Compound; Space group; Case; Functional; Remark; Result; measured
In4AlP4As; No. 44; -; PET-OMAD-S (machine-learned potential); -; lowest optical phonon at the zone centre (negative if imaginary) 48.83 cm⁻¹; -
Mg4SSe2Te; No. 115; under uniaxial strain of +1.6% in the [110] direction; PBEsol; without LO-TO splitting; highest zone-center phonon frequency 329 cm-1; -
TiCoAuGa; No. 119; pressure: 4 GPa; LDA; -; net magnetic moment 0.2 μB/atom; -
Hf4NiCu; P4/mmm; -; PBEsol; -; "density of states within about 0.2 eV of the Fermi level 0.621 states/eV per atom; shear modulus (Hill average) 60.74 GPa; Young's modulus (Hill average) 158.7 GPa; elastic constant C11 231.8 GPa; elastic constant C12 75.81 GPa; elastic constant C13 109.1 GPa"; -
Sc2ZrCu3; No. 123; -; MACE-MPA-0 (machine-learned potential); -; "elastic constant C44 48.34 GPa; Poisson's ratio (Hill average) 0.302; longitudinal speed of sound in a polycrystal 4.896 km/s; transverse speed of sound in a polycrystal 2.608 km/s; elastic Debye temperature 334.9 K"; -
Na2LiVS2Se2; P2; -; r2SCAN; -; "density 1.872 g/cm³; mean distance to the nearest neighbour 2.379 Å; lattice constant a 6.067 Å; lattice constant b 6.917 Å; lattice constant c 6.913 Å; β of the conventional cell 94.77 °"; -
Rb2Au2HfS4; No. 21; with the lattice vectors of Rb2Ag2HfS4; HLE17; -; calculated band gap 1.9 eV; -
BaPtSn2Si; No. 107; -; HSE06; -; "density of states within about 0.4 eV of the Fermi level 0.267 states/eV per atom; shear modulus (Hill average) 46.82 GPa; Young's modulus (Hill average) 116.7 GPa; elastic constant C11 136.6 GPa; elastic constant C12 39.23 GPa; elastic constant C13 50.66 GPa"; -
Na2CdPbS2Se2; No. 42; -; HSE06; doubtful; hole mass (harmonic mean over directions) 1.156 m_e; -
PbO; No. 44; -0.8% (001) biaxial strain; HSE06; -; calculated band gap 2.0 eV; unstrained PbO (tetragonal, P4/nmm): band gap 1.9 eV (indirect)
scheelite-type YVO4; No. 88; under uniaxial strain of +1% in the [001] direction; PBEsol; -; "lowest optical phonon at the zone centre (negative if imaginary) 146.4 cm⁻¹; mean electronic relative permittivity 5.047; long-wavelength refractive index (mean over directions) 2.247; birefringence (extraordinary less ordinary index) -0.100"; "unstrained YVO4 (I41/amd): refractive index 1.97 (at 800 nm); unstrained YVO4 (tetragonal, I41/amd): size of the birefringence 0.23 (single crystal, at 589 nm)"
Y3Pd2Cu; No. 123; -; HSE06; -; volume 21 Å³/atom; -
Pb3Zn2STe4; No. 8; -; r2SCAN; doubtful; mean electron effective mass 0.87 m_e; -
Ti3C2Ge; P63/mmc; +0.8% biaxial strain in the (0001) plane; PBEsol; -; volume 12 Å³/atom; -
TiHf2O6; No. 162; -; SevenNet-0 (machine-learned potential); -; lowest optical phonon at the zone centre (negative if imaginary) 14.88 cm⁻¹; -
Zr6CB5; No. 123; -; SevenNet-l3i5 (machine-learned potential); -; lowest optical phonon at the zone centre (negative if imaginary) 61.28 cm⁻¹; -
MgV2O6; C2/m; -; HSE06; -; lowest optical phonon at the zone centre (negative if imaginary) 88.54 cm⁻¹; -
Ga4C3; No. 166; -; PBEsol; doubtful: the gap is so narrow that the bands may be inverted; hole mass (harmonic mean over directions) 0.363 m_e; -
In3Ga2As4Sb; No. 160; pressure: 1.5 GPa; r2SCAN; -; "lattice constant a 4.223 Å; lattice constant c 52.06 Å; density 5.608 g/cm³; mean distance to the nearest neighbour 2.538 Å; shortest distance from In to its first shell of neighbours 2.601 Å; longest distance from In to its first shell of neighbours 2.800 Å"; -
K2ZrWO6; No. 225; -; r2SCAN; doubtful; hole mass (harmonic mean over directions) 1.565 m_e; -
NaAlP2Se4S2; No. 1; -; HSE06+D3; -; calculated band gap 3.1 eV; -
Cu3Au-type PtCu3; -; -; EAM (force field); -; volume 12 Å³/atom; -
CaIn3; No. 221; -; PBEsol; -; "lowest optical phonon at the zone centre (negative if imaginary) 77.04 cm⁻¹; electron-phonon coupling constant λ 0.477; electrons' mean free path at 300 K 9.879 nm"; -
ZnAsP; No. 24; -; HSE06; -; volume 20 Å³/atom; -